compound	space group	system	functional	remark	result
tetragonal AlIr<sub>3</sub>V<sub>2</sub>	P4/mmm	-	r²SCAN+SOC	-	heat of formation -0.70 eV/atom
tetragonal CuIrTi<sub>4</sub>	P4/mmm	(110) surface, 8.5 Å thick layer	HSE03	-	density of states within about 0.2 eV of the Fermi energy 0.641 states/eV per atom
tetragonal HfMgPdZr	P4mm	-	DFT-r2SCAN	-	a-axis lattice constant 3.270 Å; cell length c 7.454 Å; ρ<sub>calc</sub> 8.344 g/cm3; average distance from each atom to its closest neighbor 2.870 Å; closest atom–atom distance 2.790 Å
zircon-type BiO<sub>4</sub>V	-	Co<sub>Bi</sub>, substituted fraction x = 1/8	PBEsol+DMFT	-	largest paramagnetic-state d-shell local moment at long times 3.759 Bohr magnetons; largest equal-time local magnetic moment of any d shell 3.791 Bohr magnetons
monoclinic CsSe<sub>2</sub>Ti	C2/c	-	PBE0	-	magnetic moment per atom 0.25 μB per atom
rhombohedral As<sub>2</sub>CaTa	R-3m	La<sub>Ca</sub>, substituted fraction x = 1/7	SOGGA11	doubtful: it includes the strain energy of another functional's geometry	substitution energy E<sub>sub</sub> -0.90 eV
monoclinic C<sub>7</sub>GeSiSn	Cm	-	PET-MAD-S 1.6 (machine-learned potential)	-	heat of formation 0.73 eV/atom
tetragonal Ag<sub>8</sub>P	I4/mmm	H<sub>i</sub><sup>0</sup>, supercell of 27 atoms	DFT-r2SCAN	-	maximum host-atom displacement Δr<sub>max</sub> 0.061 Å